With GGA-PBEsol, we obtain for WO3 [P2_1/c] a theoretical max. energy gap near EF of 1.577 eV and a theoretical energy gap between occupied and unoccupied states of 1.577 eV. As measured, WO3 (phase not stated) has a band gap of 2.7 eV (indirect, approximate).
Calculations on a neutral Zr vacancy in HfZrN2I2 [R3m] (24-atom cell) with PBE+D3(BJ) (remark: doubtful: the moment doesn't fit the electron count, so bands are partly filled on this k-mesh) yield a net spin magnetic moment per cell of 1.259 μB and a maximum site-projected spin moment of 0.389 μB.
With GGA-PBE, we obtain for Hf2TaNbN4 [P3m1] an a of 3.061 Å and a c of 11.03 Å.
With optB88-vdW, we obtain for HfTiTa2Si8 [Cm] (remark: doubtful: it includes the strain energy of another functional's geometry) an energy relative to the composition-weighted average of TiTaSi4 and HfTaSi4 in their C2/m forms of 1.377 meV/atom.